compound	space group	experiment	method	remark	energy of formation [eV/atom]
Rb2Au6SiGe	R3m	-	DFT (LDA)	-	-0.21
AuZr	No. 129	-	N12	-	-0.51
ordered ZnCuAs0.75P0.25	No. 107	-	vdW-DF3-opt2	-	0.00
CaAuAg	Imma	-	MACE-MPA-0 (machine-learned potential)	-	-0.47
ZrTiGeS6	P3m1	-	rVV10	-	-1.13
In3Co2	No. 164	-	AM05	-	0.02
Cd2Be3S3Se2	R3m	-	DFT-HSE06	-	-0.77
La4S2TeSeH4	No. 12	-	DFT-r2SCAN	-	-1.73
Ra3Sr3Se2O4	P-1	-	optB86b-vdW	doubtful: it includes the strain energy of another functional's geometry	-2.38
Rb2LiAsF6	Fm-3m	-	RPA@r²SCAN	-	-2.65
YInSc2N4	No. 166	-	DFT-PBEsol	-	-1.44
ordered Hf0.5Zr0.5Ag5	No. 139	-	DFT (LDA)	-	-0.02
Ag5ScSi	No. 123	-	DFT-r2SCAN	-	0.07
CoNiSi2	No. 4	-	mBEEF	doubtful: it includes the strain energy of another functional's geometry	-0.48
V3Sn	P4/mmm	V3Sn (cubic, Pm-3n): formation enthalpy = -66.9 kJ/mol (298 K)	DFT (LDA)	-	-0.03
CuAgLa2	No. 123	-	DFT (LDA)	-	-0.15